First-principles data

1. tantalum niobium carbide Ta4NbC4 (#87), Ca at infinite dilution: r²SCAN calcium heat of solution 1.13 eV, solution enthalpy ΔH_sol of Ca at the solid solubility limit 1.13 eV, relaxation volume of the Ca solute 7.3 Å^3
2. Lu15BiO16Se8 (#8): r2SCANh ΔEf -3.2 eV atom⁻¹